| crystal | space group | system | method | remark | result |
|---|---|---|---|---|---|
| orthorhombic Ti3IrO | Cmcm | manganese-on-iridium substitution, 1/6 substitution | hybrid DFT (HSE06) | - | density of states within about 0.4 eV of the Fermi level 0.387 states/eV per atom |
| tetragonal Ca2LaNi(110) surface | P4mm | film thickness 7.5 Å | MACE-MPA-0 (machine-learned potential) | - | surface energy 0.50 J/m2 |
| orthorhombic TiMo2Ge6 | C222 | arsenic-on-germanium substitution (next to 5 Ge, 2 Mo and 3 Ti), 1/24 substitution | DFT-LDA | - | density of states within about 0.4 eV of the Fermi level 0.417 states/eV per atom |
| Nb2IrPd | - | thin (110)-oriented layer, ~8 Å thick | vdW-DF2 | - | density of states within about 0.2 eV of the Fermi level 0.926 states/eV per atom |
| La3BiO6 | R-3 | Br substituting for O (site 2 of 2), 1 in 24 | DFT (PBEsol) | - | substitution energy 2.69 eV |
| monoclinic In4GaBAs6 | Pm | - | DFT-LDA | doubtful: the cell and its end members may not have kept one structure | energy of mixing from In5BAs6 and Ga5BAs6 in the Pm structure 9.286 meV/atom |
| orthorhombic Ba3Au(110) surface | Cmcm | film thickness 12.6 Å | PET-OMAD-S (machine-learned potential) | - | surface energy 0.35 J/m2 |
| Ba2AuO2Cl | R-3m | neutral Ba vacancy, 42-atom cell, from the pure elements | MACE-MPA-0 (machine-learned potential) | - | formation energy 5.56 eV |